First-principles data

Compound	System	Theory	Remark	Result
Pt (111), bare	reaction MoCl5 → MoCl4* + Cl* at a full inhibitor layer of bis(dimethylamino)dimethylsilane (bound by SiMe2(NMe2)2 → SiC6H17N2* + ½ H2; 1.2 per nm²), surface cell area 1.67 nm²	rev-vdW-DF2//r2SCAN+rVV10	not checked against measurements; its electronic state is in doubt	transition-state energy relative to the separated reactants -2.87 eV; E$_a$ from the adsorbed state 0.16 eV; change in transition-state energy on inhibition, inhibited minus uninhibited, most favourable site on each surface -0.51 eV
W (110), bare	reaction Mo(PhEt)2 → C16H19Mo* + H* (by C-H scission; Mo(PhEt)2 = bis(ethylbenzene)molybdenum) at a full inhibitor layer of butanethiol (bound by BuSH → C4H9* + S* + ½ H2; 2.7 per nm²), less one molecule per cell,, surface cell area 1.48 nm²	rev-vdW-DF2//r2SCAN+rVV10	not checked against measurements; a structure isn't fully relaxed	transition-state energy relative to the separated reactants -0.65 eV; change in transition-state energy on inhibition, inhibited minus uninhibited, most favourable site on each surface 2.60 eV; reaction energy from the separated reactants to the adsorbed products -1.56 eV
a-Ta$_2$O$_5$ with a surface OH coverage of 4.7 per nm²	reaction O-H* + MoO2Br2 → O-MoOBr2(OH)*, surface cell area 1.27 nm²	ωB97M-V//r2SCAN+rVV10	r2SCAN+rVV10 missed its lab check on barriers; a higher saddle may lie on the way; one patch of a glass that a learned potential made; other bonds change too; the slab has a lower form	transition-state energy relative to the separated reactants -1.07 eV
amorphous Al2O3 with 7.2 OH per nm²	reaction O-[C4H12NSi]* + MoF6 → O-MoF5* + [C4H12NSi]F at a full inhibitor layer of bis(dimethylamino)dimethylsilane (bound by SiMe2(NMe2)2 + H* → SiC4H12N* + C2H7N; 1.8 per nm²), 1.11 nm² cell	HSE06-D3(BJ)//r2SCAN+rVV10	not checked against measurements; an unconfirmed saddle; one patch of a glass that a learned potential made; the slab has a lower form	transition-state energy relative to the separated reactants -0.25 eV
a-SiO$_2$ with a surface OH coverage of 4.1 per nm²	reaction O-H* + HfCp2Me2 → O-Hf(C5H5)2Me* + CH4 (HfCp2Me2 = bis(cyclopentadienyl)dimethylhafnium) at a full inhibitor layer of (dimethylamino)trimethylsilane (bound by SiMe3(NMe2) + H* → SiC3H9* + C2H7N; 2.8 per nm²), surface cell area 1.45 nm²	ωB97M-V//r2SCAN+rVV10	not checked against measurements; from a constrained structure, not a true saddle; one patch of a glass that a learned potential made; the slab has a lower form; the true top may be higher	transition-state energy relative to the separated reactants 1.57 eV; E$_a$ from the adsorbed state 2.28 eV; change in transition-state energy on inhibition, inhibited minus uninhibited, most favourable site on each surface 2.23 eV
Cu (111), bare	reaction Hf(NO3)4 → HfN4O12* (with its ring open) at a full inhibitor layer of butanethiol (bound by BuSH → C4H9S* + ½ H2; 6.1 per nm²), less one molecule per cell,, surface cell area 1.48 nm²	optB88-vdW//r2SCAN+rVV10	not checked against measurements; from a constrained structure, not a true saddle; the inhibitors move aside, over an unknown barrier; the top may be a constrained point on the way into the layer	transition-state energy relative to the separated reactants 1.04 eV
amorphous Si3N4 with 4.3 NH2 and 4.3 NH per nm²	reaction N-H* + WF6 → N-WF5* + HF at a full inhibitor layer of acetylacetone (enol) (bound by Hacac + NH2* → C5H7O2* + NH3; 3.4 per nm²), 1.16 nm² cell	HSE06-D3(BJ)//r2SCAN+rVV10	not checked against measurements; a structure isn't fully relaxed; from a constrained structure, not a true saddle; its edge-sharing tetrahedra may be unusually reactive; one patch of a glass that a learned potential made; the slab has a lower form	transition-state energy relative to the separated reactants 3.61 eV; E$_a$ from the adsorbed state 3.95 eV; change in transition-state energy on inhibition, inhibited minus uninhibited, most favourable site on each surface 4.25 eV
hydrogenated amorphous silicon carbide (SiC:H) with 42% H (modelled as Si40C44H60)	reaction Si-Si + H2O → Si-OH + H-Si of one molecule with one Si-Si bond, lowest found in a search over such bonds	rev-vdW-DF2 on r2SCAN+rVV10 geometries	barely checked against measurements; the glass is a bond-switching model; probably about 0.2 eV too low, to judge by coupled cluster on molecules	transition-state energy relative to the gas-phase molecule and pristine glass 1.30 eV
amorphous SiBCN network in which 8% of the atoms are hydrogen (simulation cell Si$_{28}$B$_{24}$N$_{54}$C$_8$H$_{10}$)	reaction B-N + HF → B-F + H-N of one molecule with one B-N bond, attack on B bonded to 3 N, cleaving one typical 1.43 Å bond to N that links 3 B, at 111° and 123° to that bond	rev-vdW-DF2 on r2SCAN+rVV10 geometries	barely checked against measurements; the glass is a bond-switching model; this glass's gap and easiest reactions may be those of defects; probably about 0.2 eV too low, to judge by coupled cluster on molecules; the attacked bond doesn't fully break	transition-state energy relative to the gas-phase molecule and pristine glass 0.69 eV; E$_{TS}$ − E(lowest state of the molecule beside the bond) 1.49 eV
clean Si$_{0.5}$Ge$_{0.5}$(001)-(2×1) strained to Si (−2.0%)	reaction AsH3(g) → AsH2* + H* (dissociative adsorption; AsH2 goes to the Ge atom and H to the Si atom) at the two atoms of one dimer (bare Si and bare Ge), 2.36 nm² supercell	RPBE//r2SCAN+rVV10	r2SCAN+rVV10 missed its lab check on barriers; a higher saddle may lie on the way; one random arrangement of the alloy	transition-state energy relative to the separated reactants 0.64 eV; reverse barrier 2.14 eV
amorphous hydrogenated silicon carbonitride (a-SiCN:H) containing 39 at.% hydrogen (Si$_{36}$N$_{22}$C$_{28}$H$_{54}$ model)	reaction Si-CH3 + H2 → Si-H + CH4 of one molecule with one Si-CH3 bond, one bond selected for low E$_{TS}$, r = 1.86 Å, θ(Si–C–X) = 109°/112°/113°, nearest neighbors of attacked Si: 3 N and 1 C, of leaving C: 3 H and 1 Si	rev-vdW-DF2 on r2SCAN+rVV10 geometries	barely checked against measurements; the glass is a bond-switching model; other bonds change too; probably about 0.2 eV too low, to judge by coupled cluster on molecules	transition-state energy relative to the gas-phase molecule and pristine glass 2.54 eV; E$_{TS}$ − E(lowest state of the molecule beside the bond) 2.66 eV
Na$_2$Si$_2$O$_5$ glass	reaction Si-O + H2O → Si-OH + H-O of one molecule with one Si-O bond, one scissile bond of 1.67 Å chosen for a low-energy product, 4 O around the attacked Si, 2 Si and 1 Na around the leaving O at 92° and 150° to the scissile bond	r2SCAN+rVV10	barely checked against measurements; a learned potential made the glass; other bonds change too; probably about 0.2 eV too low, to judge by coupled cluster on molecules; the search is unsure in glasses with a metal	transition-state energy relative to the gas-phase molecule and pristine glass 0.62 eV
bare Ru(0001)	reaction C4H9S* + H2 → BuSH + H* at a full inhibitor layer of butanethiol (bound by BuSH → C4H9S* + ½ H2; 5.7 per nm²), 1.57 nm² cell	RPBE//r2SCAN+rVV10	r2SCAN+rVV10 missed its lab check on layers' densities and losses; a higher saddle may lie on the way; a lower path may exist; the saddle may be that of another motion	transition-state energy relative to the separated reactants 1.06 eV; largest on-path barrier, referenced to a local minimum along the path 1.21 eV
bare Mo(110)	reaction MoOCl4 → MoCl4* + O*, 1.12 nm² cell	r2SCAN+rVV10	this method missed its lab check on barriers; a higher saddle may lie on the way; a structure isn't fully relaxed; an unconfirmed saddle	transition-state energy relative to the separated reactants -6.28 eV
a-HfO$_2$ with a surface OH coverage of 6.7 per nm²	reaction Hf(NEtMe)4 → HfC12H32N4(H)* (in which the surface's O-H bond parts, with what it took from the surface in brackets; Hf(NEtMe)4 = tetrakis(ethylmethylamido)hafnium) at a full inhibitor layer of acetylacetone (enol) (bound by Hacac + OH* → C5H7O2* + H2O; 3.3 per nm²), surface cell area 1.19 nm²	rev-vdW-DF2//r2SCAN+rVV10	not checked against measurements; one patch of a glass that a learned potential made	transition-state energy relative to the separated reactants 0.88 eV; change in transition-state energy on inhibition, inhibited minus uninhibited, most favourable site on each surface 2.11 eV
a-TiO$_2$ with a surface OH coverage of 4.1 per nm²	reaction O-H* + Hf(NMe2)4 → O-Hf(NMe2)3* + HNMe2 (Hf(NMe2)4 = tetrakis(dimethylamido)hafnium) at a full inhibitor layer of pyridine (bound by pyridine + H* → C5H6N*; 1.4 per nm²), surface cell area 1.46 nm²	r2SCAN+rVV10	not checked against measurements; from a constrained structure, not a true saddle; one patch of a glass that a learned potential made; the reference layer relaxed to a lower form	transition-state energy relative to the separated reactants -1.35 eV; E$_a$ from the adsorbed state 0.52 eV; change in transition-state energy on inhibition, inhibited minus uninhibited, most favourable site on each surface 0.83 eV
Co (0001), bare	reaction Ru(tmm)(CO)3 → C7H5O3Ru* + H* (by C-H scission; Ru(tmm)(CO)3 = tricarbonyl(trimethylenemethane)ruthenium) at a full inhibitor layer of bis(dimethylamino)dimethylsilane (bound by SiMe2(NMe2)2 → SiC6H17N2* + ½ H2; 0.7 per nm²), surface cell area 1.47 nm²	optB88-vdW//r2SCAN+rVV10	not checked against measurements	transition-state energy relative to the separated reactants -1.39 eV; E$_a$ from the adsorbed state 0.51 eV; change in transition-state energy on inhibition, inhibited minus uninhibited, most favourable site on each surface 0.58 eV; reaction energy from the separated reactants to the adsorbed products -1.85 eV
clean (100)-oriented TiN surface	reaction Ru(EtCp)2 → C14H17Ru* + H* (by C-H scission, on the surface's metal atoms; Ru(EtCp)2 = bis(ethylcyclopentadienyl)ruthenium) at a full inhibitor layer of isopropanol (bound by iPrOH → C3H7O* + ½ H2; 5.0 per nm²), less one molecule per cell,, surface cell area 1.78 nm²	r2SCAN+rVV10	not checked against measurements	transition-state energy relative to the separated reactants 1.47 eV; E$_a$ from the adsorbed state 2.16 eV; change in transition-state energy on inhibition, inhibited minus uninhibited, most favourable site on each surface 1.14 eV; reaction energy from the separated reactants to the adsorbed products 0.35 eV
amorphous WO$_3$ with 4.1 OH/nm² (model of the native oxide on W)	reaction Ru(tmm)(CO)3 → Ru(tmm)(CO)2* + CO (Ru(tmm)(CO)3 = tricarbonyl(trimethylenemethane)ruthenium) at a full inhibitor layer of acetic acid (bound by AcOH + OH* → C2H3O2* + H2O; 3.4 per nm²), surface cell area 1.46 nm²	optB88-vdW//r2SCAN+rVV10	not checked against measurements; from a constrained structure, not a true saddle; one patch of a glass that a learned potential made	transition-state energy relative to the separated reactants 0.67 eV; E$_a$ from the adsorbed state 1.64 eV; change in transition-state energy on inhibition, inhibited minus uninhibited, most favourable site on each surface -0.07 eV
model Ru native oxide: disordered RuO$_2$ overlayer on Ru(0001), 3.8 OH per nm²	reaction O-H* + TiCl4 → O-TiCl3* + HCl, surface cell area 1.57 nm²	rev-vdW-DF2//r2SCAN+rVV10	r2SCAN+rVV10 missed its lab check on barriers; a structure isn't fully relaxed; its electronic state is in doubt; one patch of a glass that a learned potential made; other bonds change too	transition-state energy relative to the separated reactants -0.66 eV
ZrSiO$_4$ glass	reaction Si-O + H2O → Si-OH + H-O of one molecule with one Si-O bond, single site picked for low TS energy, d(Si–O) = 1.67 Å, attacked Si coordination 4 O, leaving O coordination 1 Si + 2 Zr, angles to the bond at that O = 98°, 105°	r2SCAN on r2SCAN+rVV10 geometries	barely checked against measurements; a learned potential made the glass; probably about 0.2 eV too low, to judge by coupled cluster on molecules; the search is unsure in glasses with a metal	transition-state energy relative to the gas-phase molecule and pristine glass 0.18 eV
Cu$_2$O(100) with 5.6 bridging OH per 100 Å² (model for the native oxide on copper)	reaction Ru(tmm)(CO)3 → Ru(tmm)(CO)2* + CO (Ru(tmm)(CO)3 = tricarbonyl(trimethylenemethane)ruthenium) at a full inhibitor layer of acetic acid (bound by AcOH + OH* → C2H3O2* + H2O; 5.6 per nm²), surface cell area 1.43 nm²	rev-vdW-DF2//r2SCAN+rVV10	not checked against measurements; a surface atom is drawn up, over an unknown barrier; from a constrained structure, not a true saddle; its electronic state is in doubt	transition-state energy relative to the separated reactants 3.99 eV; E$_a$ from the adsorbed state 4.37 eV; change in transition-state energy on inhibition, inhibited minus uninhibited, most favourable site on each surface 3.08 eV
GeO$_2$ glass	reaction Ge-O + H2 → Ge-H + H-O of one molecule with one Ge-O bond, lowest value found among bonds of this type	rev-vdW-DF2 on r2SCAN+rVV10 geometries	barely checked against measurements; a learned potential made the glass; probably about 0.2 eV too low, to judge by coupled cluster on molecules; reducing the cations instead may be far more favourable	transition-state energy relative to the gas-phase molecule and pristine glass 1.26 eV
bare WC(0001), ending in W	reaction Ru(EtCp)2 → C14H17Ru* + H* (by C-H scission; Ru(EtCp)2 = bis(ethylcyclopentadienyl)ruthenium) at a full inhibitor layer of aniline (bound by aniline → C6H6N* + ½ H2; 3.4 per nm²), surface cell area 0.88 nm²	r2SCAN+rVV10	not checked against measurements; an unconfirmed saddle; other bonds change too	transition-state energy relative to the separated reactants 0.52 eV; change in transition-state energy on inhibition, inhibited minus uninhibited, most favourable site on each surface 3.18 eV
clean (100)-oriented TiC surface	reaction HfCl4 → HfCl3* + Cl* at a full inhibitor layer of butanethiol (bound by BuSH → C4H9S* + H*; 2.5 per nm²), less one molecule per cell,, surface cell area 1.21 nm²	r2SCAN+rVV10	not checked against measurements	transition-state energy relative to the separated reactants -1.70 eV; E$_a$ from the adsorbed state 1.25 eV; change in transition-state energy on inhibition, inhibited minus uninhibited, most favourable site on each surface -0.61 eV; reaction energy from the separated reactants to the adsorbed products -1.77 eV
amorphous MoO$_3$, OH coverage 4.1 nm⁻² (native MoOx model)	reaction O-H* + HfCl4 → O-HfCl3* + HCl at a full inhibitor layer of butanethiol (bound by BuSH + OH* → C4H9S* + H2O; 4.1 per nm²), less one molecule per cell,, surface cell area 1.46 nm²	r2SCAN+rVV10	not checked against measurements; from a constrained structure, not a true saddle; one patch of a glass that a learned potential made; the products lie above the transition state	transition-state energy relative to the separated reactants -0.76 eV; change in transition-state energy on inhibition, inhibited minus uninhibited, most favourable site on each surface -0.09 eV
porous organosilicate glass (SiCOH) with a CH3:Si ratio of 2:3 (Si$_{27}$C$_{18}$O$_{45}$H$_{54}$ model)	reaction Si-O + NH3 → Si-NH2 + H-O of one molecule with one Si-O bond, attack at Si bearing 3 O and 1 C, leaving O attached to 2 Si with a bond angle of 138°, at one 1.63 Å bond selected for a low-energy product	rev-vdW-DF2 on r2SCAN+rVV10 geometries	barely checked against measurements; the glass is a bond-switching model; probably about 0.2 eV too low, to judge by coupled cluster on molecules	transition-state energy relative to the gas-phase molecule and pristine glass 1.23 eV; E$_{TS}$ − E(lowest state of the molecule beside the bond) 1.56 eV